{"compound": "bare Nb(110)", "system": "ordered monolayer of the thiol C4H10S (R-SH → RS* + ½ H2, R = butyl)", "method": "rev-vdW-DF2", "remark": "not checked against measurements; a small difference, which magnifies errors", "reaction energy per added molecule (on going from 3.72 to 4.34 per nm², negative if favourable) [eV]": -3.0, "reaction energy per added molecule (on going from 4.34 to 5.21 per nm², negative if favourable) [eV]": -1.8}
{"compound": "Mg/GaAs(110) (single adatom, bare surface)", "method": "transition-state theory on PBEsol with r2SCAN+rVV10's prefactor", "remark": "the same calculation in r2SCAN+rVV10 missed its lab check on barriers; the prefactor is assumed, and may be tenfold off", "rate per path of hopping in the easiest direction (25 °C) [s⁻¹]": 26, "rate per path of hopping in the easiest direction (100 °C) [s⁻¹]": 4900, "rate per path of hopping in the easiest direction (250 °C) [s⁻¹]": 1.9e+06, "rate per path of hopping in the easiest direction (400 °C) [s⁻¹]": 5.1e+07}
{"compound": "α-cristobalite SiO2(101) surface with a single-silanol density of 4.9 nm⁻²", "system": "reaction O-H* + SbBr3 → O-SbBr2* + HBr (first ligand exchange), A = 1.63 nm² per surface cell", "method": "r2SCAN+rVV10", "Bader charge of the reacting O atom at the transition state [e]": -1.43, "Bader charge of the reacting H atom at the transition state [e]": 0.45, "Bader charge of the reacting Sb atom at the transition state [e]": 1.57, "Bader charge of the reacting Br atom at the transition state [e]": -0.50}
{"compound": "N-on-O substitutional defect near the amorphous Al2O3/amorphous InGaZnO4 heterointerface", "system": "2.7 Å from interface 2 in a-InGaZnO4, coordinated by 1 Ga, 2 In and 1 Zn", "method": "hybrid DFT (HSE06)", "remark": "one site in one model; the defect moves or rebonds away from this site", "net spin moment (charge state +5) [μB]": 0.00, "length of the N atom's shortest bond, to O (charge state +5) [Å]": 1.220, "intrinsic atomic orbital (IAO) charge of the N atom (charge state +5) [e]": 0.39}
{"compound": "amorphous SiO2 on an amorphous InGaZnO4 substrate (structural model 2)", "system": "O vacancy with added H (charge +1; 5.7 Å into the amorphous SiO2 from the interface; nearest its centre are H at 0.1 Å, Si at 1.6 Å and Si at 1.6 Å) in a stack", "method": "PBEsol on HSE06 geometries", "remark": "atoms' shifts narrowly missed their lab check; one small model of the interface", "initial-state O 1s binding-energy shift caused by the defect (one atom 2.6 Å from the defect's centre, the higher in value of 2 sorts there) [eV]": 1.53, "initial-state O 1s binding-energy shift caused by the defect (one atom 3.0 Å from the defect's centre) [eV]": 0.84, "initial-state O 1s binding-energy shift caused by the defect (one atom 3.2 Å from the defect's centre) [eV]": 0.76, "initial-state Si 2p binding-energy shift caused by the defect (one atom 3.3 Å from the defect's centre) [eV]": 0.87, "initial-state Si 2p binding-energy shift caused by the defect (mean over 2 atoms 3.5 Å from the defect's centre) [eV]": 0.88, "initial-state Si 2p binding-energy shift caused by the defect (one atom 3.7 Å from the defect's centre) [eV]": 0.69}
{"compound": "bare Ru(0001)", "system": "ordered monolayer of the carboxylic acid C7H5F9O2 (R-COOH → RCOO* + ½ H2, R = 1H,1H,2H,2H-perfluorohexyl), 3.17 molecules per nm², 2 per cell", "method": "rev-vdW-DF2", "remark": "this kind of calculation missed its lab check; such tilts were far too large", "mean tilt of the tails from the surface normal [degrees]": 36.5}
{"compound": "amorphous In-Ga-Zn oxide (In:Ga:Zn = 2:3:1)", "system": "O atom (bonded to 1 In and 2 Ga; 3.55 Å from the defect) at interstitial H (charge -1; as H on metal; nearest metals Ga at 1.7 Å, In at 2.2 Å, Ga at 2.8 Å, Zn at 2.9 Å and In at 3.0 Å)", "method": "LAK on r2SCAN geometries", "remark": "such values missed their lab check; a learned potential made the glass; usually not the lowest form at this charge; includes a lasting rearrangement of the glass", "quadrupole coupling C_Q of ¹⁷O [MHz]": 3.35}
{"compound": "Si diffusion along the Σ7 (321)[-111] symmetric tilt grain boundary in bcc Mo", "method": "DFT (r2SCAN)", "remark": "this method missed its lab check", "activation energy including any defect formation (along [-111]) [eV]": 1.20, "activation energy including any defect formation (along [1-45]) [eV]": 3.99, "activation energy in the easiest direction minus the bulk's [eV]": -3.04, "activation energy in the easiest direction minus the bulk's, plus the segregation energy [eV]": -4.05}